DFT results

Compound, Space group, Theory, Result
trigonal Ba3MgO9Tc2, P-3m1, HSE06, "computed smallest direct band-gap energy Eg,dir 1.38 eV"
rhombohedral CaO2Tl2, R-3m, HSE06, "computed smallest direct band-gap energy Eg,dir 2.33 eV; computed band gap with SOC 2.26 eV; computed spin-orbit-corrected direct band-gap energy 2.27 eV"